CaSiSr (Pnma) by r2SCAN => electron-phonon coupling strength calculated with r2SCAN for 0.05 added electrons per atom 0.186, ω_log (r2SCAN, electron doping of 0.05 e/atom) 14.0 meV, r2SCAN superconducting transition temperature from anisotropic theory with 0.05 added electrons per atom 0.0 K, r2SCAN superconducting transition temperature at a doping of 0.05 electrons per atom 0.0 K
ordered Bi2Te2.5S0.5 (Cm) by r2SCAN (remark: the doped crystal may be unstable) => electron-phonon coupling strength calculated with r2SCAN for 0.05 added electrons per atom 0.67, ω_log (r2SCAN, electron doping of 0.05 e/atom) 6.3 meV, r2SCAN superconducting transition temperature from anisotropic theory with 0.05 added electrons per atom 2.1 K, r2SCAN superconducting transition temperature at a doping of 0.05 electrons per atom 2.0 K
AsCaLi (Pnma) by r2SCAN => electron-phonon coupling strength calculated with r2SCAN for 0.05 added electrons per atom 0.17, ω_log (r2SCAN, electron doping of 0.05 e/atom) 20.4 meV, r2SCAN superconducting transition temperature from anisotropic theory with 0.05 added electrons per atom 0.0 K, r2SCAN superconducting transition temperature at a doping of 0.05 electrons per atom 0.0 K
BaCaPb (Pnma) by r2SCAN => electron-phonon coupling strength calculated with r2SCAN for 0.05 added electrons per atom 0.42, ω_log (r2SCAN, electron doping of 0.05 e/atom) 8.0 meV, r2SCAN superconducting transition temperature from anisotropic theory with 0.05 added electrons per atom 0.5 K, r2SCAN superconducting transition temperature at a doping of 0.05 electrons per atom 0.5 K